{"formula": "CH3CH2O on EtCp-precovered Ir(111) (1.9 EtCp/nm²)", "case": "in-plane cell area 1.61 nm²", "xc": "rev-vdW-DF2", "remark": "this method missed its lab check on clean surfaces; the clean surface's cell may differ in width", "change in adsorption energy relative to the clean surface (positive = weaker binding) [eV]": 0.04}